Computed values

DFT (r2SCAN) predicts that HoNbB4 (space group P6/mmm) has a formation energy of -0.84 eV per atom.
DFT (r2SCAN) gives CsTiBO4 (space group F-43m) a net magnetic moment of 0.00 μB per atom.
r2SCAN+rVV10 gives BeGa2S4 (space group I-4) a volume of 18.9 Å³ per atom.
DFT (r2SCAN) predicts that Co2BC (space group Amm2) has a bulk modulus of 234 GPa.